{"formula": "diamond cubic Si", "sg": "Fd-3m", "case": "Au_Si-B_Si, charge 0, spin 1, about C1 symmetry, nucleus: Si with 4 Si at 2.35 to 2.39 Å, 3.6 Å from the atom with the most spin, mean of 2 alike", "xc": "PBEsol on HSE06 geometries", "remark": "the ground state is unsure; the isotropic part lacks core polarization", "Fermi-contact hyperfine coupling a for silicon-29 [MHz]": -19.4, "axial spin-dipolar term b of the ²⁹Si A-tensor (A∥ = a_iso + 2b) [MHz]": -2.86}